a β-tin monosulfide(111) slab (outermost layer SnS, subsurface SnS) was studied in r2SCAN+rVV10, where its surface energy γ equals 0.3 J/m2.
a Lu2CdS4 thiospinel(111) slab (outermost layer a half-occupied layer of Lu, subsurface Cd) was studied in r2SCAN meta-GGA, where its surface energy γ equals 0.9 J/m2.